DFT results

Pt3In5Al (P3m1), V_In^× center (site 2 of 5), 36-atom cell by DFT-PBE => mean density of states in a window of roughly ±0.4 eV centred on E_F 0.397 states/eV per atom
Ge3C (R3m), Al substituting for Ge (next to 3 C), 1 in 21 by GFN1-xTB (tight binding) => mean density of states in a window of roughly ±0.4 eV centred on E_F 0.129 states/eV per atom
ordered Sn0.5Ge0.125Si0.375 (R3m), under +1% of biaxial strain in the (0001) plane by DFT-PBE => mean density of states in a window of roughly ±0.4 eV centred on E_F 0.191 states/eV per atom
GeSiCSn (P3m1), N substituting for C, 11.1% N by r²SCAN+rVV10 => mean density of states in a window of roughly ±0.4 eV centred on E_F 0.105 states/eV per atom